According to PBEsol ΔSCF on r2SCAN+rVV10 geometries, an S atom (in C2H5S; bonded to C, and to 2 Si of the surface) of reacted EtSH (split into C2H5S (on Si) and H (on Si)) on bare Pnma-NiSi(010) (shortest cell edge along b) (coverage = 0.89/nm2) (remark: not checked against measurements; the thin slab distorts; the surface is metastable, as it has a lower form; other products may be lower) has a core-level S 2p3/2 binding-energy shift (relative to S bonded to H and C in gaseous EtSH, after adding the adsorbate-free surface's work function) of -1.67 eV.
According to rev-vdW-DF2, CpH adsorbed on bare Cu(111) (coverage 1.14 per nm², intact) has a shortest bond from adsorbate C to surface Cu of 2.27 Å.
At the r2SCAN+rVV10 level, the band of the Hf-O stretch of OH bonded to Hf (the 3rd highest in wavenumber of 3 such; 2 modes per cell) at the reacting site before the step Hf-O-H* + SiCl4 → Hf-O-SiCl3* + HCl (earlier: HfCl4 binds at O-H and loses Cl as HCl, then H2O replaces the grafted group's Cl with OH, releasing HCl (three times)) on α-cristobalite SiO2(101) with 4.9 single silanols per nm² (1.6 nm² cell) (remark: such values missed their lab check in r2SCAN+rVV10) shows an intensity-weighted harmonic frequency ΣI_iω_i/ΣI_i of 546 cm-1 and a harmonic frequency with H replaced by D of 496 cm-1.
At the rev-vdW-DF2 level, HCl* + O* → OH* + Cl* on Al3Ta (110), Al-terminated surface (remark: this method missed its lab check; no saddle, as the path falls straight to the products; the top lies below the separated reactants or products) shows an activation energy along the proposed path, from separately adsorbed reactants of -0.20 eV.
According to DFT-HSE06, monoclinic (P21/c) Hf0.5Zr0.5O2 with Eu on 18.8% of the cation sites and compensating vacancies on 4.69% of the O sites (stress-free, one quasi-random Hf13Zr13Eu6O61 cell) (remark: not checked against measurements; 4f levels left out) has a theoretical band gap E_g (counting any defect levels) of 5.34 eV.
According to RPBE//rev-vdW-DF2, the reaction Co(CH2CHCH2)(CO)3(g) + Al(C2H5)3(g) → CoAl(s) + 9/2 C2H4(g) + 3 CO(g) + H2(g) (remark: this method missed its lab check, putting depositions too far uphill) has an electronic contribution to the reaction energy of 3.37 eV, a free energy of reaction, ΔG_r, at 200 °C and a partial pressure of 1 bar for each gas of -1.39 eV, a free energy of reaction, ΔG_r, at 300 °C and a partial pressure of 1 bar for each gas of -2.26 eV and a free energy of reaction, ΔG_r, at 400 °C and a partial pressure of 1 bar for each gas of -3.12 eV.
According to r2SCAN with semicore states, an O atom (bonded to 3 In and 1 Ga at 1.96 to 2.28 Å) in non-crystalline InGaZnO4 (defect-free quenched configuration #4) (remark: such values missed their lab check; a learned potential made the glass; the sign means little, as η is near 1) has a ¹⁷O quadrupolar coupling constant C_Q of -1.70 MHz.
According to ωB97X-D3(BJ), gaseous ZrCl4(py) (name: tetrachloro(pyridine)zirconium) has a vibrational zero-point energy of 2.643 eV.
At the r2SCAN+rVV10 level, the band of the scissor of NH2 bonded to Ga (mixed with the antisymmetric deformation of NH3 bonded to Ga; the highest in wavenumber of 4 such; one mode per cell) on GaN(0001) with three NH2 and one NH3 per four surface Ga atoms (one adsorbate on each) (cell area 1.0 nm²) (remark: the slab has an unscreened polarization field) shows a wave number (harmonic) of 1681 cm-1 and a harmonic frequency with H replaced by D of 1224 cm-1.
According to binary-encounter-Bethe (BEB) theory on Hartree-Fock orbitals with an ωB97M-V threshold, gaseous B(vinyl)3 (name: trivinylborane) (remark: not checked against measurements) has a total electron-impact ionization cross section at 10 eV of 0.0675 Å², a total electron-impact ionization cross section at 12 eV of 0.798 Å², a total electron-impact ionization cross section at 15 eV of 2.52 Å², a total electron-impact ionization cross section at 20 eV of 5.92 Å², a total electron-impact ionization cross section at 30 eV of 11.1 Å² and a total electron-impact ionization cross section at 50 eV of 15.4 Å².
According to DFT-PBEsol, non-crystalline Ru2Si (melted and then quenched) (remark: a learned potential made the glass) has a shortest Si–Si nearest-neighbor distance of 2.38 Å, a minimum Si–Ru interatomic distance of 2.25 Å and a shortest Ru–Ru nearest-neighbor distance of 2.39 Å.
According to ωB97M-V/SMD//B3LYP-D4, the aqueous cleavage of the Si-O bond of Si(OH)F2-OH by OH⁻ (3 additional explicit water molecules, 1 M etchant, associative mechanism) (remark: this method missed its lab check) has an electronic energy ΔE of the prereaction complex referenced to the free reactants of -112.1 kJ/mol, an electronic energy change from the isolated reactants to the first TS (silicon–oxygen bond formation and hydrogen transfer) of -58.4 kJ/mol, an E_elec rel. to isolated reactants (INT, adduct) of -139.3 kJ/mol, an E_elec of transition state TS2 (Si–O cleavage with 2-fold H transfer) relative to the sum of the isolated reactant energies of -58.6 kJ/mol and an electronic energy change from the isolated reactants to the product complex of -139.2 kJ/mol.